DFT results

α-SnO (space group P4/nmm), Li at an interstitial site (Li_i) by HSE06 (remark: a lower state may be missing; this method missed its lab check) => highest stable charge 1 e, lowest stable charge 0.00 e